DFT results

With transition-state theory on r2SCAN+rVV10, we obtain for the reaction C2H3O2* → CH3* + CO2 at a full inhibitor layer of acetic acid (bound by AcOH → C2H3O2* + ½ H2; 7.6 per nm²) on bare (0001) face of ruthenium (1.57 nm² supercell) (remark: this method missed its lab check on layers' densities and losses; faster ways of decomposing weren't searched; other bonds change too; with estimated vibrations) a log10 of the net rate per site in s⁻¹, ignoring competing reactions (150 °C) of -22.5, a log10 of the net rate per site in s⁻¹, ignoring competing reactions (250 °C) of -15.7, a log10 of the net rate per site in s⁻¹, ignoring competing reactions (350 °C) of -11.1 and a log10 of the net rate per site in s⁻¹, ignoring competing reactions (450 °C) of -7.8. With r²SCAN, we obtain for antisite N on the Si sublattice (NSi) in beta-Si$_3$N$_4$ (charge -2, C1 symmetry, local vibrational mode: the only one found about its light atoms, mainly a stretch of N-N, in a phonon gap) (remark: its lab check passed, but had no case like this; the defect has a further local mode, which wasn't calculated) an isotope shift of the harmonic wavenumber (¹⁵N in place of ¹⁴N at the defect's N) of -9.1 cm-1 and an isotope shift of the harmonic wavenumber (¹⁵N in place of ¹⁴N at an N 1.44 Å from the defect's N) of -8.8 cm-1.